Computed values

With GGA-PBEsol, we obtain for rhombohedral SrZnSSe (R3m, No. 160) a static ε_r of 33.8.
With revTPSS, we obtain for tetragonal barium lead molybdenum oxide (BaPbMo2O8) (I-4, No. 82) an electron effective mass of 1.25 m_e.
With r2SCAN+SOC, we obtain for orthorhombic lanthanum copper oxide (La2Cu2O5) (Pbam, No. 55) (under biaxial strain of +1.6% in the (100) plane) a calculated band gap of 0.00 eV.
With TASK, we obtain for orthorhombic sulphur (Cmcm, No. 63) (pressure: 6 GPa) (remark: doubtful) a direction-averaged hole mass m_h (harmonic mean) of 0.455 m_e.
Calculations on orthorhombic Pt3Fe2Co intermetallic (Pmm2, No. 25) with GGA-PBEsol yield a volumetric mass density of 15.77 g/cc, an average nearest-neighbour interatomic distance of 2.534 Å, an a-axis lattice constant of 2.672 Å, a unit-cell parameter b of 4.123 Å, a c-axis lattice parameter of 7.222 Å and a first-shell ⟨d⟩ at the Pt site of 2.765 Å.
Calculations on rhombohedral CdAlSbS (R3m, No. 160) with TASK yield a direction-averaged hole mass m_h (harmonic mean) of 0.266 m_e.
With GGA-PBEsol, we obtain for orthorhombic lanthana (Pnma, No. 62) (under biaxial strain of +0.5% in the (100) plane) an electron effective mass of 0.79 m_e.
Calculations on tetragonal titanium copper arsenide (TiCu5As) (P4/mmm, No. 123) with PET-OMat-S (machine-learned potential) (remark: without LO-TO splitting) yield an ω_max(Γ) of 250 cm^-1.
With SCAN, we obtain for Au5Al2 (C2/c) (on the lattice of Cd5Al2) a density of states within about 0.4 eV of the Fermi energy of 0.323 states/eV per atom.
Calculations on tetragonal yttrium cobalt phosphide (YCo2P2) (I4/mmm, No. 139) with LDA yield a net magnetization of 0.20 μB per atom.
With r²SCAN, we obtain for Ti3Sn (Pm-3m) (+2.25% shear strain between [110] and [001]) a density of states within about 0.2 eV of the Fermi energy of 1.223 states/eV per atom, a total energy per atom referenced to zero strain of 2.786 meV per atom and a shear stress τ of 2.192 GPa.
Calculations on tetragonal ZnNi3 intermetallic (I4/mmm, No. 139) with optB88-vdW yield a net magnetization of 0.24 μB per atom.